According to r2SCAN, HfMoN2 [Pnma, #62] has a mean interband ε2 from 800 to 2500 nm of 18. At the r2SCAN level, Hf3Cu4Sn2 [P-62m, #189] shows a mean interband ε2 from 800 to 2500 nm of 27. At the r2SCAN level, LaMg9Rh2 [I41/amd] shows a mean interband ε2 from 800 to 2500 nm of 48. At the r2SCAN level, Lu3Cu4Ge4 [Immm, #71] shows a mean interband ε2 from 800 to 2500 nm of 19. According to r2SCAN, ScMoB2 [Pmc21, #26] has a mean interband ε2 from 800 to 2500 nm of 11. According to r2SCAN, ordered Hf2In0.5Al0.5 [C2/m, #12] has a mean interband ε2 from 800 to 2500 nm of 33. At the r2SCAN level, HfIr2Si2 [P4/nmm, #129] shows a mean interband ε2 from 800 to 2500 nm of 24. At the r2SCAN level, Cr2RhB2 [Immm, #71] shows a mean interband ε2 from 800 to 2500 nm of 25. At the r2SCAN level, Pt6Cu2In [P42/mnm] shows a mean interband ε2 from 800 to 2500 nm of 73. At the r2SCAN level, NiPd3Ga4 [R3, #146] shows a mean interband ε2 from 800 to 2500 nm of 32. According to r2SCAN, ZrIr6Ga5 [Cmmm, #65] has a mean interband ε2 from 800 to 2500 nm of 26. At the r2SCAN level, FeCoGaAl [Pmmm, #47] shows a mean interband ε2 from 800 to 2500 nm of 23. According to r2SCAN, Y2Sc4Ge3O2 [I4/mmm, #139] has a mean interband ε2 from 800 to 2500 nm of 15. According to r2SCAN, HoRh6Ge4 [P-6m2, #187] has a mean interband ε2 from 800 to 2500 nm of 36. At the r2SCAN level, Pt6In5B2 [P-62m, #189] shows a mean interband ε2 from 800 to 2500 nm of 30. At the r2SCAN level, Zr3Pd12In [P4/mmm, #123] shows a mean interband ε2 from 800 to 2500 nm of 20. At the r2SCAN level, LaV2Ge2 [I4/mmm] shows a mean interband ε2 from 800 to 2500 nm of 25. At the r2SCAN level, WFeRu2 [P4/mmm, #123] shows a mean interband ε2 from 800 to 2500 nm of 57. At the r2SCAN level, YScGe2 [Pmc21, #26] shows a mean interband ε2 from 800 to 2500 nm of 20. At the r2SCAN level, Ni3Sn4 [R-3m, #166] shows a mean interband ε2 from 800 to 2500 nm of 25. At the r2SCAN level, Zr2RuGe2 [C2/m, #12] shows a mean interband ε2 from 800 to 2500 nm of 31. At the r2SCAN level, ZrNi2Pt [P4/mmm, #123] shows a mean interband ε2 from 800 to 2500 nm of 21. According to r2SCAN, Pt2FeGa [P4/mmm, #123] has a mean interband ε2 from 800 to 2500 nm of 36. At the r2SCAN level, La3Ni2Rh2Ge4 [Immm] shows a mean interband ε2 from 800 to 2500 nm of 32. According to r2SCAN, La2Ru12P7 [P-6, #174] has a mean interband ε2 from 800 to 2500 nm of 35. At the r2SCAN level, CaZrTaIr2 [I-4m2, #119] shows a mean interband ε2 from 800 to 2500 nm of 26. At the r2SCAN level, Ca2NiCu3Sb4 [P-4m2, #115] shows a mean interband ε2 from 800 to 2500 nm of 28. According to r2SCAN, BaZr2N3 [Immm, #71] has a mean interband ε2 from 800 to 2500 nm of 5.5. At the r2SCAN level, Nd3NiGa10 [Pmmm] shows a mean interband ε2 from 800 to 2500 nm of 31. At the r2SCAN level, Hf6WZn5 [Cmmm, #65] shows a mean interband ε2 from 800 to 2500 nm of 22. At the r2SCAN level, PdPt15Cu4 [P4/mmm, #123] shows a mean interband ε2 from 800 to 2500 nm of 67. At the r2SCAN level, MoFeNi2 [I4/mmm, #139] shows a mean interband ε2 from 800 to 2500 nm of 47.